[DFT (PBE)] nickel, (001) slab, t ≈ 9 Å, outermost Ni atoms replaced with Pd: work function = 5.07 eV
[r2SCAN+D3(BJ)] PdNb2S3Se3 (#8), two-dimensional structure, 1-layer (remark: doubtful): work function = 5.50 eV
[DFT-LDA] B4N2PAs (#156), (11-20) surface, film thickness 4.4 Å: work function = 5.42 eV
[DFT-LDA] Ag (R-3m), (11-20) surface, 7.1 Å film: work function = 4.47 eV; vs measured: Ag (Fm-3m): work function = 4.26 eV (pure bulk)
[LAK] Ru2GeSi (#4), (100) surface, film thickness 14.4 Å: work function = 4.49 eV
[DFT (r2SCAN)] ThCd2, (11-20) slab, t ≈ 8 Å, outermost Th atoms replaced with La: work function = 3.73 eV
[r2SCAN+rVV10] Hf2ZrTi2N5 (#44), (010) surface, film thickness 6.6 Å: work function = 2.26 eV
[DFT-LDA] HfTaSe4 (#10), two-dimensional structure, N = 2 layers: work function = 5.11 eV
[DFT (PBE)] molybdenum hemicarbide (#164), (11-20) surface, film thickness 7.7 Å: work function = 4.01 eV; vs measured: Mo2C (phase not stated): work function = 4.74 eV
[DFT (PBEsol)] CoCu (#187), (11-20) surface, film thickness 4.9 Å: work function = 4.52 eV
[DFT (r2SCAN)] tetratantalum hafnium pentacarbide (#12), (100) surface, film thickness 13.7 Å: work function = 4.48 eV
[DFT (PBE)] BaSnGe2 (#63), (001) surface, film thickness 10.4 Å: work function = 3.58 eV
[DFT (r2SCAN)] Li2Si (#166), (11-20) surface, film thickness 4.3 Å: work function = 3.04 eV
[DFT-LDA] bulk Janus 3R-MoSSe, two-dimensional structure, N = 5 layers (remark: doubtful): work function = 5.87 eV
[DFT (PBEsol)] PtNiAl2 (Pmn21), (100) surface, 8.2 Å film: work function = 4.81 eV
[DFT (PBEsol)] GaVC2 (#160), (11-20) surface, film thickness 4.9 Å: work function = 4.12 eV
[DFT-LDA] WC-type NbN (P-6m2), (11-20) surface, 4.4 Å film: work function = 4.11 eV; vs measured: NbN (phase not stated): work function = 3.92 eV
[DFT (PBE)] Zr3Ti2C5 (#12), (010) surface, film thickness 6.9 Å: work function = 3.97 eV
[DFT (PBEsol)] WMoS3Te, Ta substituting for W in a sheet, 25% Ta (remark: doubtful): work function = 5.82 eV
[DFT (PBE)] HfCd, (110) slab, ~9 Å slab cut parallel to {100} of the cubic parent structure, with Tl occupying the outermost Cd sites: work function = 3.96 eV
[RPBE] Li5Mg (#189), (10-10) surface, film thickness 13.7 Å: work function = 2.30 eV
[DFT (PBE)] FeCoNi (#107), (100) surface, film thickness 3.7 Å: work function = 4.31 eV
[DFT (PBE)] Cr2VTe4 (#12), (001) surface, film thickness 18.4 Å: work function = 4.74 eV
[r2SCAN+D3(BJ)] Cu3Sn (#194), (0001) surface, film thickness 8.6 Å: work function = 4.49 eV
[DFT (PBEsol)] Ba4Sr (#87), (100) surface, film thickness 16.2 Å: work function = 2.38 eV
[DFT (PBEsol)] Ti2CN (#166), (10-10) surface, film thickness 3.5 Å: work function = 3.29 eV
[DFT (PBE)] ZrTiSi2 (#31), (010) surface, film thickness 13.5 Å: work function = 2.61 eV
[DFT (PBE)] delta-Ni3Sb, (100) surface, film thickness 6.4 Å: work function = 4.62 eV
[DFT (r2SCAN)] CrMoCN (#187), (11-20) surface, film thickness 4.2 Å (remark: doubtful): work function = 4.14 eV
[PW91] W3MoSi8 (Cmmm), (010) surface, 7.9 Å film: work function = 4.52 eV
[rev-vdW-DF2] TaWS4 (#6), two-dimensional structure, 1-layer: work function = 6.04 eV
[DFT (PBE)] TaNiAl2 (#119), (100) surface, film thickness 5.7 Å: work function = 4.30 eV